formula, space group, case, method, remark, result
OH-terminated amorphous SiO2 (4.1 OH nm⁻²), -, "Hf atom (bonded to 4 F, and to 2 O of the surface) of intact adsorbed HfF4, 0.69 nm⁻² coverage", r²SCAN on r²SCAN+rVV10 geometries, "one small patch, and a learned potential made the glass; the surface is metastable, as it has a lower form", "ground-state QTAIM charge of Hf 2.75 e; Hf Bader charge (core-hole state, incl. hole charge) 3.01 e; adsorbate Bader electron gain in the core-hole state (overstates charge transfer) 0.19"
cubic aluminum (Al), #225, "Zr–vacancy pair moving on the Al sublattice, path: the lowest for long-range travel", GGA-PBEsol, this method missed its lab check, "migration barrier at a hydrostatic volumetric strain of -1.5% 1.307 eV; migration barrier at a hydrostatic volumetric strain of +1.5% 1.322 eV; lowest migration barrier over all orientations under -2% biaxial strain in the (111) plane 1.278 eV; lowest migration barrier over all orientations under +2% biaxial strain in the (111) plane 1.272 eV; activation energy for migration in the most favorable orientation, uniaxially stressed along [100] to -1% strain 1.277 eV; activation energy for migration in the most favorable orientation, uniaxially stressed along [100] to +1% strain 1.230 eV"
α-AlF3(01-12) with one added AlF3 unit, -, "ligand transfer F* + AlCl2(CH3) → Cl* + AlFCl(CH3), which hands Cl to the added Al atom (originally bonded to 5 F), 1.92 nm² cell", transition-state theory on ωB97M-V//r²SCAN+rVV10, r2SCAN+rVV10 missed its lab check on barriers; a higher saddle may lie on the way; a lower path may exist; the barrier may be largely the molecule's release from another site, log10(k/s⁻¹) from the adsorbed state at 150 °C -20.9; log10(k/s⁻¹) from the adsorbed state at 250 °C -14.3; log10(k/s⁻¹) from the adsorbed state at 350 °C -9.8
bare ruthenium(0001), -, "methanesulfonic acid adsorbed, slab cell with a surface area of 1.01 nm²", optB88-vdW//r²SCAN+rVV10, "not checked against measurements; a lower, reacted state exists", "energy of molecular adsorption, with negative values meaning bound -0.89 eV"
atomic H adsorbed on Al-terminated θ-CuAl2(001) precovered with 6.8 CH3 per nm², -, 1.46 nm² cell, optB88-vdW//rev-vdW-DF2, the same calculation in rev-vdW-DF2 missed its lab check on clean surfaces; the surface itself rearranges, reaction energy of formation from gaseous H2 -0.16 eV; ΔΔE_ads vs. clean surface (positive = weaker binding) -0.02 eV
"Hf0.5Zr0.5O2 with the monoclinic P21/c structure, Gd acceptors on 6.25% of the cation sublattice, O-site vacancies (1.56%) providing charge compensation", -, "in-plane cell vectors of the polar phase's (111) plane scaled by +3% biaxial strain, own orientation of lowest energy, one special quasi-random Hf15Zr15Gd2O63 cell", r²SCAN+rVV10, -, average Bader charge of Gd 2.20 e; average Bader charge of Hf 2.72 e; average Bader charge of Zr 2.68 e; average Bader charge of O -1.35 e
am-InGaZnO4, -, "O atom (bonded to 2 In, 1 Ga and 1 Zn; 3.87 Å from the defect) at interstitial H (charge +1; as a hydroxyl; nearest metals Zn at 2.5 Å, In at 2.6 Å, Ga at 3.0 Å, In at 3.0 Å and In at 3.2 Å)", r²SCAN, "not checked against measurements; a learned potential made the glass; includes a lasting rearrangement of the glass; without the cell's charged background, about 0.2 eV higher per unit of positive charge; with the core hole its sign may differ", initial-state contribution to the O 1s binding energy shift from the average over O atoms in the defect-free film 0.48 eV; initial-state O 1s core-level binding energy shift relative to the same atom in the defect-free structure 0.29 eV
amorphous In-Ga-Zn-O (In:Ga:Zn = 5:1:3), -, "O atom (bonded to 2 In, 1 Ga and 1 Zn; 3.43 Å from the defect) at interstitial H (charge +1; as a hydroxyl; nearest metals Zn at 2.3 Å, In at 2.6 Å, In at 2.7 Å, In at 2.7 Å and Zn at 3.0 Å)", LAK on r²SCAN geometries, such values missed their lab check; a learned potential made the glass, C_Q (e²qQ/h) of ¹⁷O -1.70 MHz
sapphire (alumina), -, "pair made of a C dopant on an Al site and a H interstitial (C_Al–H_i), charge +2, C1 symmetry, local vibrational mode: the 3rd highest of 6", r²SCAN, may depend on the cell's size and k-points, proportion of the vibrational mode's kinetic energy localised on the carbon of the defect 0.74; fraction of the mode's kinetic energy on an O atom 1.29 Å from the defect's C (largest fraction among 3 such atoms) 0.15; proportion of the vibrational mode's kinetic energy carried by an O neighbour 1.29 Å away from the C of the defect (2nd greatest share of 3 such neighbours) 0.05; mode kinetic energy fraction on O at 1.29 Å from the defect C atom (3rd highest value among 3 such neighbors) 0.04; tilt of the defect C atom's oscillation direction away from the c-axis 90 degrees
amorphous In-Ga-Zn-O (In:Ga:Zn = 1:3:2), -, "In atom (bonded to 5 O at 2.08 to 2.30 Å), pristine, quenched model 7", r²SCAN with semicore states, "such values missed their lab check, which had only other elements; a learned potential made the glass", ¹¹⁵In nuclear quadrupole coupling constant (C_Q) 185 MHz
NiSi, Pnma, "Ni migration by the vacancy mechanism, self-diffusion, axes b < a < c", PBEsol on r²SCAN geometries, not checked against measurements; an upper bound; activation energies built on it missed their lab check, migration barrier in all three dimensions 2.48 eV
amorphous In-Ga-Zn-O (In:Ga:Zn = 2:1:2), -, "Zn atom (neighbours O at 1.89, 2.00, 2.01 and 2.13 Å; nearest metal Zn at 2.99 Å; 3.56 Å from the defect) at interstitial H (charge +1; as a hydroxyl; nearest metals Ga at 2.3 Å, Zn at 2.5 Å, In at 2.5 Å, Ga at 2.6 Å and Zn at 2.9 Å)", HSE06 on r²SCAN geometries, such values missed their lab check; a learned potential made the glass, C_Q (e²qQ/h) of ⁶⁷Zn 27.1 MHz; quadrupolar asymmetry parameter η_Q 0.37